DFT results

We ran r²SCAN+rVV10 on the reaction C5H14NSi* + H2 → SiMe3(NMe2) + H* at a full inhibitor layer of (dimethylamino)trimethylsilane (bound by SiMe3(NMe2) → SiC5H14N* + ½ H2; 1.9 per nm²) on bare (0001) face of ruthenium (simulation cell cross-section 1.57 nm²) (remark: this method missed its lab check on layers' densities and losses; a barrierless path may exist; includes a rearrangement of the surface; the adsorbed molecule has a nearly broken bond) and found that its activation barrier (from the adsorbed state) is 0.19 eV.
When the reaction H2 → H* + H* (dissociative adsorption) on Pt(111) surface, no adsorbates or surface termination groups (periodic surface cell, 1.07 nm²) is calculated with r²SCAN+rVV10 (remark: this method missed its lab check on barriers; no saddle was found), the activation barrier (from the start of the path) is 0.00 eV.
When the reaction O-H* + RuCp2 → O-Ru(C5H5)* + CpH (RuCp2 = bis(cyclopentadienyl)ruthenium) on model native oxide of Cu: Cu2O(100), bridging OH coverage 5.6 per nm² (simulation cell cross-section 1.43 nm²) is calculated with optB88-vdW//r²SCAN+rVV10 (remark: r2SCAN+rVV10 missed its lab check on barriers), the activation barrier (from the adsorbed state) is 2.01 eV and the transition-state energy (relative to the separated reactants) is 1.15 eV.
When the reaction [C5H7O2]* + Mo(PhEt)2 → [C5H7O2]Mo(PhEt)* + PhEt (Mo(PhEt)2 = bis(ethylbenzene)molybdenum) at a full inhibitor layer of acetylacetone (enol) (bound by Hacac + NH2* → C5H7O2* + NH3; 3.4 per nm²), less one molecule per cell, on amorphous Si3N4 with surface densities of 4.3 NH2 and 4.3 NH per nm² (simulation cell cross-section 1.16 nm²) is calculated with r²SCAN+rVV10 (remark: not checked against measurements; crowded by its periodic images; from a constrained structure, not a true saddle; its edge-sharing tetrahedra may be unusually reactive; one patch of a glass that a learned potential made; the slab has a lower form; the top may be a constrained point on the way into the layer), the activation barrier (from the adsorbed state) is 1.35 eV.
We ran HSE06-D3(BJ)//r²SCAN+rVV10 on the reaction O-WF5* + AlEt3 → O-WEtF4* + AlEt2F (ligand swap with a co-reactant; following O-H* + WF6 → O-WF5* + HF; the grafted W is bonded to one O of the surface) on hydroxylated α-cristobalite SiO2(101) with 4.9 single silanols per nm² (periodic surface cell, 1.63 nm²) (remark: not checked against measurements; the saddle covers only part of the step) and found that its activation barrier (from the adsorbed state) is 0.63 eV, its transition-state energy (relative to the separated reactants) is -0.69 eV, its reverse barrier (from the adsorbed products) is 1.35 eV and its overall barrier (largest rise from any state to a later one, desorption included) is 1.49 eV.
When the reaction H2O(g) → OH* + H* (dissociative adsorption) at neighbouring atoms of two dimers in one row (bare Si and bare Si) on bare Si(001)-2×1 surface (periodic surface cell, 2.36 nm²) is calculated with rev-vdW-DF2//r²SCAN+rVV10 (remark: r2SCAN+rVV10 missed its lab check on barriers; the path was followed in a higher electronic state), the activation barrier (from the adsorbed state) is 0.27 eV, the transition-state energy (relative to the separated reactants) is -0.52 eV and the reverse barrier is 1.61 eV.
We ran rev-vdW-DF2 on r²SCAN+rVV10 geometries on the reaction Si-C + H2 → Si-H + H-C of one molecule with one Si-C bond in amorphous SiBCN (hydrogen content 8 at.%, cell composition Si28B24N54C8H10) (one 1.82 Å bond picked for low TS energy, with 3 N and 1 C on the attacked Si and 1 B and 2 Si on the leaving C, whose other bonds make 106° and 133° with the reacting bond) (remark: barely checked against measurements; the glass is a bond-switching model; other bonds change too; this glass's gap and easiest reactions may be those of defects; probably about 0.2 eV too low, to judge by coupled cluster on molecules; the attacked bond doesn't fully break) and found that its activation barrier (from the molecule's lowest state beside the bond) is 1.55 eV.
When the reaction SiH4(g) + Cl* → H* + SiH3Cl(g) (exchange with a surface group; the two bonds swap partners) at a surface Ge atom on Cl-covered Ge(001)-2×1 (2.56 nm² cell) is calculated with HSE06-D3(BJ)//r²SCAN+rVV10 (remark: not checked against measurements), the activation barrier (from the adsorbed state) is 1.20 eV, the transition-state energy (relative to the separated reactants) is 1.03 eV, the reverse barrier (from the adsorbed products) is 1.45 eV and the overall barrier (largest rise from any state to a later one, desorption included) is 1.20 eV.
We ran optB88-vdW//r²SCAN+rVV10 on the reaction O-H* + HfI4 → O-HfI3* + HI on a-Al2O3 with an OH site density of 7.2 sites/nm² (simulation cell cross-section 1.11 nm²) (remark: r2SCAN+rVV10 missed its lab check on barriers; a higher saddle may lie on the way; a lower path may exist; includes a surface proton's move; one patch of a glass that a learned potential made; other bonds change too; the slab has a lower form) and found that its activation barrier (from the adsorbed state) is 0.77 eV.
When the etch step *Cu + *F → CuF(g) (the Cu is an adatom, and takes F from the terrace) on Cu(100) with 1.0×10¹⁴ F/cm² on its terrace (1.01 nm^2 surface supercell) is calculated with RPBE//r²SCAN+rVV10 (remark: not checked against measurements; a higher saddle may lie on the way), the activation barrier is 0.21 eV, the reverse barrier (from the adsorbed products) is 0.19 eV and the overall barrier (largest rise from any state to a later one, desorption included) is 2.03 eV.
When the etch step (*Ge)(*GeH)(*Si)Si(OH) + HF(g) + HF(g) → (*GeH)(*Si)SiF(OH) + *GeH + HF(g) (HF breaking the Si-Ge back bond, with a second HF as the proton's relay) on slab of Si0.5Ge0.5(100) with OH and H bonded to the Si and Ge atoms of each dimer, respectively, on alternating sides of the row (scission of the 2.39 Å bond at the Si center initially coordinated by one O (1.66 Å), one Si (2.36 Å) and two Ge (2.39, 2.47 Å), 1.22 nm² cell) is calculated with rev-vdW-DF2//r²SCAN+rVV10 (remark: r2SCAN+rVV10 missed its lab check on barriers; one random arrangement of the alloy), the activation barrier (from the adsorbed state) is 1.56 eV, the transition-state energy (relative to the separated reactants) is 0.17 eV and the reverse barrier (from the adsorbed products) is 1.18 eV.
We ran rev-vdW-DF2//r²SCAN+rVV10 on the reaction SiMe3(NMe2) → SiMe3* + NMe2* (dissociative adsorption) on Mo(110) with an ordered (2×1) O adlayer in triply coordinated sites at θ = 1/2 (periodic surface cell, 1.12 nm²) (remark: r2SCAN+rVV10 missed its lab check on barriers) and found that its activation barrier (from the adsorbed state) is 0.53 eV, its transition-state energy (relative to the separated reactants) is -0.15 eV, its reverse barrier is 1.30 eV and its overall barrier (largest rise from any state to a later one) is 0.53 eV.